Simulation summary

Ge3Si3N8 (Cc), neutral Si-on-Ge antisite (site 2 of 3), 28-atom cell, from the pure elements
functional: PBE+D3(BJ)
remark: doubtful: it includes the strain energy of another functional's geometry
E_form: -2.29 eV

zirconium carbosulfide MAX phase (P63/mmc), neutral Zr vacancy (V_Zr), 32-atom cell, chemical potentials of the pure elements
functional: MACE-MPA-0 (machine-learned potential)
E_form: 3.87 eV